DFT results

Calculations on cubic perovskite lanthanum iron oxide (at 2 GPa) with revPBE yield a net moment of 0.63 μB per atom. In the lab, LaFeO3 (orthorhombic perovskite, Pnma) at ambient pressure shows a saturation moment per atom of 0.0088 μB (single crystal, in a saturating field, weak ferromagnetic moment of canted antiferromagnet, bulk). Calculations on MoPb$_{2}$ (No. 180) with PBEsol yield a volume of 21.5 Å³ per atom. With optB86b-vdW, we obtain for SnSi$_{4}$Ge$_{5}$ (No. 82) (remark: doubtful: it includes the strain energy of another functional's geometry) an energy of formation of 0.05 eV per atom. Calculations on HgZn$_{2}$SeTe$_{2}$ (No. 156) with PBEsol (remark: doubtful) yield a shear modulus (Hill average) of 17.08 GPa, a Young's modulus (Hill average) of 45.94 GPa, an elastic constant C11 of 71.45 GPa, an elastic constant C12 of 39.83 GPa, an elastic constant C13 of 32.82 GPa and an elastic constant C33 of 92.47 GPa.